PBEsol predicts that grain boundary self-diffusion along the (10-13)[1-210] symmetric tilt boundary in hcp Ru (remark: the same calculation in r2SCAN missed its lab check) has a v_Ru migration energy, [1-210] direction of 0.98 eV, a v_Ru migration energy, [30-3-2] direction of 2.76 eV, an activation energy for Ru self-interstitial migration along [1-210] of 0.97 eV and an activation energy for Ru self-interstitial migration along [30-3-2] of 3.49 eV.

LAK on r2SCAN geometries gives an O atom (bonded to 1 In and 2 Ga; 2.95 Å from the defect) at an O vacancy holding one H (charge +1; as H on metal; the missing O was bonded to 2 In, 1 Ga and 1 Zn; nearest metals Ga at 1.9 Å, In at 2.3 Å, Zn at 2.5 Å, In at 2.7 Å and In at 3.9 Å) in amorphous oxide with a metal composition of In:Ga:Zn = 4:1:1 (remark: such values missed their lab check; a learned potential made the glass) a C_Q(¹⁷O) of 5.65 MHz.

r²SCAN gives Ge substituting for Ta (GeTa) in Ta4N3 [I4/mmm] (defect rock-salt structure with ordered vacancies, lowest of the crystallographically distinct sites) a Bader charge on Ge of -0.68 e, a μ(Ge) of 0 μ_B, an Ω_rel of 6.2 Å³, a minimum Ge-Ta distance of 2.44 Å and a minimum Ge-N distance of 2.77 Å.

a mean-field microkinetic model on r2SCAN+rVV10//rev-vdW-DF2 (worse than guessing on published processes) gives the Ir(acac)3/SiH4 thermal ALD process for Ir on Ir(100) (doses: 10 Pa for 2 s then 100 Pa for 10 s, with 5 s purges, acac: acetylacetonate) (remark: this model missed its lab check; the model has no sink for the precursor's carbon, so any that stays limits growth; saturation is unsure, as dense layers rebuild the surface; no growth of Ir, with solid Si favoured; that may be false, as this functional puts deposition too far uphill) a net Ir loading per cycle at T = 200 °C of 0.00 atoms/nm², a net Ir loading per cycle at T = 300 °C of 0.00 atoms/nm² and a net Ir loading per cycle at T = 400 °C of 0.00 atoms/nm².

HSE06 on r2SCAN geometries gives a Zn atom (bonded to 4 O; 3.71 Å from the defect) at an O vacancy holding one H (charge -1; as H on metal; the missing O was bonded to 1 In and 2 Zn; nearest metals Zn at 1.8 Å, In at 2.4 Å, Zn at 2.4 Å, In at 3.4 Å and Zn at 3.7 Å) in amorphous indium-zinc oxide (1:1 In:Zn) (remark: such values missed their lab check; a learned potential made the glass; it may ionize in a larger cell; metals trap two of the electrons, and in HSE06 such forms are almost never as stable as charge +1) a ⁶⁷Zn C_Q of 16.7 MHz.

LAK on r2SCAN geometries predicts that heavily doped SiGe (F-43m) with 3.12% substitution of Ge by Be ([Be] = 7.3×10²⁰ cm⁻³) (ordered alloy phase, periodic dopants in the neutral charge state, undoped r2SCAN lattice vectors, spin-orbit effects omitted) (remark: not checked against measurements) has a Fermi level depth below the valence band maximum (undoped host, rigid-band approximation, same hole concentration) of 0.442 eV and a rigid-band DOS at EF of the host at the same p-type carrier concentration of 5.6e+21 per eV per cm³.

DD-PBE0 on HSE06 geometries predicts that a C–Zn defect pair (CO–ZnGa) in β-Ga2O3 (charge 0, spin 1/2, on the Ga site with 4 O at a mean 1.84 Å and the O site with 3 Ga at a mean 1.87 Å, about C1 symmetry, nucleus: Ga with 4 O at 1.92 to 2.18 Å and 1 C at 2.00 Å, 2.0 Å from the atom with the most spin) (remark: the isotropic part lacks core polarization) has a gallium-69 contact hyperfine constant of -76.0 MHz and an axial hyperfine coupling constant b of ⁶⁹Ga (with A∥ = a + 2b) of 4.86 MHz.

r2SCAN+rVV10 predicts that the etch step (*Si)SiCl3 + *Si-Cl → *Si-*Si + SiCl4(g), where the two that stay were already bonded before the step (SiCl4 leaving, with a neighbour's Cl; once the site has reacted with 2 Cl2; Ge in place of one of the site's Si neighbours) on Si(100)-(2×1):Cl with one Cl on each dimer atom (lateral cell area of 1.18 nm²) (remark: this method missed its lab check on barriers; includes the strain of a crowded layer; other bonds change too) has an energy barrier referenced to an intermediate of 0.63 eV and a barrier for the reverse step, starting from the adsorbed products of 1.56 eV.

ωB97M-V/C-PCM//B3LYP-D4 predicts that Si-O bond cleavage in Si(OH)F2-OH by HF in aqueous solution (3 extra explicit H2O, [etchant] = 1 M, associative pathway) (remark: this method missed its lab check) has a Gibbs free energy of association of the separated reactants into the reactant complex at 25 °C of 24.4 kJ/mol and a ΔG(IM2) relative to isolated reactants (adduct, T = 25 °C) of 16.4 kJ/mol.

PBEsol gives the band of the O-H stretch of hydrogen-bonded OH bonded to Si (the lower in wavenumber of 2 such; one mode per cell) at the reacting site after the step Hf-O-H* + GaMe3 → Hf-O-GaMe2* + CH4 (earlier: HfCl4 binds at O-H and loses Cl as HCl, then H2O replaces the grafted group's Cl with OH, releasing HCl (three times)) on α-cristobalite SiO2(101) with a single-silanol density of 4.9 nm⁻² (lateral cell size 1.6 nm²) (remark: not checked against measurements; the product may have lower forms; rough, from few k-points) an absolute IR intensity A per cell (E ∥ surface, both directions summed) of 2300 km/mol.

PBEsol gives interstitial O at the (11-21)[1-100] symmetric tilt grain boundary in hcp Ti (one O atom per 0.25 nm² of boundary, pulled along its normal at 0 K with the lateral lattice held, 36-site bicrystal 5.1 Å across at its narrowest with boundaries 13 Å apart, strain counted from the clean bicrystal's length, tension positive) (remark: a lower structure of the boundary may exist; the cell's two boundaries interact; the boundary hardly binds this guest, so it's unlikely to reach this coverage) a σnn(ε = 18%) of 17.0 GPa, a σnn(ε = 21%) of 18.2 GPa, a σnn(ε = 24%) of 18.3 GPa, a σnn(ε = 24.75%) of 17.5 GPa and a σnn(ε = 27%) of 18.1 GPa.

DD-r2SCAN predicts that O on As's site next to a vacancy of Al in zinc-blende AlAs [F-43m] (in its lowest form at each charge) (remark: not checked against measurements) has an Ω_rel for q = -2 with EF at the valence-band maximum of -32.9 Å³, a relaxation volume for q = -2, EF at the CBM of -27.0 Å³, a biaxial strain coefficient of the formation energy ((001) plane, tensile strain positive) in charge state -2, Fermi energy at the valence-band maximum of 168 meV/%, a strain derivative of the defect formation energy for uniaxial stress along [110] (tensile strain positive), charge state -2, EF at the VBM, minimum over defect orientations of 52 meV/% and a maximum strain derivative of the defect formation energy over orientations, uniaxial tension along [110], charge state -2, Fermi level at the VBM of 113 meV/%.

r²SCAN gives a Ga atom (bonded to 4 O; 3.34 Å from the defect) at an O vacancy holding one H (charge +1; as H on metal; the missing O was bonded to 1 In and 2 Ga; nearest metals Ga at 1.7 Å, Ga at 1.8 Å, In at 2.6 Å, Ga at 3.3 Å and In at 3.7 Å) in amorphous In-Ga oxide (In:Ga = 1:5) (remark: not checked against measurements; a learned potential made the glass; without the cell's charged background, about 0.2 eV higher per unit of positive charge; with the core hole its sign may differ) a Ga 1s binding energy shift in the initial-state approximation, relative to the Ga mean in the pristine film of 0.07 eV and an initial-state chemical shift of the Ga 1s XPS binding energy from the same atom's defect-free value of -0.02 eV.

HSE06 gives a Be–vacancy defect pair (BeB–VAs) in cubic BAs (most stable geometry for each charge state) (remark: not checked against measurements) an Ω_rel at q = 0 of -2.4 Å³, a formation energy sensitivity to equibiaxial tensile strain in the (001) plane for the defect with charge 0, ∂E_form/∂ε of 33 meV/%, a dE_f/dε for uniaxial stress ∥ [110] (ε > 0 in tension, q = 0, min. over orientations) of -9 meV/% and a strain derivative of the defect formation energy for uniaxial stress along [110] (tensile strain positive), charge state 0, maximum over defect orientations of 41 meV/%.

HSE06 predicts that interstitial H near the interface of Si3N4 on the polar faces of Al0.25Ga0.75N (2.0 Å into the amorphous Si3N4 from interface 2, the N face, (000-1), of Al0.25Ga0.75N against Si3N4, bonded to 1 N at charge +1, bonded to 1 N at charge -1) (remark: one site in one model; a metastable level; the defect moves or rebonds away from this site; the H stays a proton, with its electrons on the stack's own atoms; this method missed its lab check) has an E(+1/0) − EV, with EV of Al0.25Ga0.75N of 3.60 eV, an energy from the +1/0 defect transition level up to the Al0.25Ga0.75N CBM of 0.12 eV, an Et − Ev (+1/0), a-Si3N4 of 3.03 eV and a separation between the amorphous Si3N4 conduction-band edge and the +1/0 trap level, EC − Et of 1.42 eV.

PBEsol on r2SCAN geometries gives Mg migration by the vacancy mechanism in ZrSi2 [Cmcm] (on Si's site, paired with a vacancy of Si, axes c < a < b) (remark: the same calculation in r2SCAN missed its lab check) a diffusion activation energy at constant vacancy concentration of 1.20 eV.